Calculated properties

c-boron nitride, B on the N site, charge +3, spin 1/2, about C1 symmetry, nucleus: B with 4 N at 1.54 to 1.55 Å, 3.53 Å from the atom with the most spin by HSE (remark: this charge is never the stable one; in a test radical the isotropic part was over 25% off the all-electron value) -> ¹¹B isotropic HFCC 16.8 MHz, b(¹¹B) (A∥ = a + 2b) 4.09 MHz